DFT results

When Ga–P bond oxidation in Ga(OH)2(H2O)-PH2 (GaP cluster model) by aqueous H2O2 (reactants plus 2 explicit H2O, etchant conc. 1 M, multistep oxidative route) is calculated with ωB97M-V/SMD//B3LYP-D4 (remark: this method missed its lab check; probably too high, as this functional overestimates saddles with a long O-O bond; includes the metal's uptake of water; the metal may hold too few waters), the electronic energy of the third transition state relative to the separated reactants (P-O forms, Ga-P breaks, O-O breaks and H transfer) is 44.5 kJ/mol.